[HSE06 ΔSCF on r²SCAN geometries] cubic BAs [F-43m], As on B's site next to Si on B's site, charge -1, atom: As with 3 B at 2.04 to 2.06 Å and 1 As at 2.72 Å, bonded to the defect's own As (remark: such values missed their lab check; one k-point can split like atoms by about 0.3 eV): core-level As 3d binding-energy shift (relative to the perfect crystal) = -1.51 eV